Simulation summary

According to GGA-PBEsol, a neutral N interstitial in YZrIr in P31m, No. 157 (27-atom simulation cell, with respect to the elemental phases) has a defect formation enthalpy ΔHf of -2.53 eV.

At the PET-OMat-S (machine-learned potential) level, a neutral Sr antisite on the Sn site in Sr6Sn2O in P21/c, No. 14 (36-atom simulation cell, with respect to the elemental phases) shows a defect formation enthalpy ΔHf of 3.55 eV.

At the GGA-PBEsol level, a neutral missing Ba atom (site 2 of 2) in Ba3Hf2MoO9 in P-3m1, No. 164 (30-atom simulation cell, with respect to the elemental phases) (remark: doubtful) shows a defect formation enthalpy ΔHf of 4.00 eV.

At the GGA-PBEsol level, a neutral Mn vacancy in GdV4Mn3O12 in Im-3 (40-atom cell, from the pure elements) shows a defect formation enthalpy ΔHf of -0.08 eV.

According to r2SCAN+SOC, a neutral Ag-on-Au antisite (next to 1 Ag and 7 In) in Au3Ag2In4 in P3m1 (36-atom cell, from the pure elements) (remark: doubtful: it includes the strain energy of another functional's geometry) has a defect formation enthalpy ΔHf of 0.81 eV.

At the rVV10 level, a neutral missing Se atom (site 3 of 3) in Hf2TaS3Se3 in P3m1, No. 156 (36-atom simulation cell, with respect to the elemental phases) shows a defect formation enthalpy ΔHf of 3.47 eV.

At the PET-MAD-S 1.6 (machine-learned potential) level, a neutral F interstitial in FrPbCO3F in P-6m2, No. 187 (28-atom simulation cell, with respect to the elemental phases) shows a defect formation enthalpy ΔHf of -3.13 eV.

At the BEEF-vdW level, a neutral missing Mo atom (site 3 of 3) in TiMo7 in R-3m, No. 166 (Ti-rich limit, 32-atom supercell) (remark: doubtful: it includes the strain energy of another functional's geometry) shows a defect formation enthalpy ΔHf of 3.58 eV.